RbLaPt4 [R-3m] by r²SCAN+rVV10 -> B 119 GPa, G 42 GPa, Young's modulus E 113 GPa
NaCl-type scandium monobismuthide by r²SCAN+rVV10 -> B 66 GPa, G 38 GPa, Young's modulus E 95 GPa